Computed values

ωB97M(2)//PBE0-D3(BJ) predicts that the gas-phase reaction Ir(Me-amd)(CO)2 + H2 → IrH(CO)2 + HMe-amd (Me-amd: N,N'-dimethylacetamidinato) (remark: not checked against measurements) has a reaction enthalpy ΔHr at T = 298 K of 188.9 kJ/mol.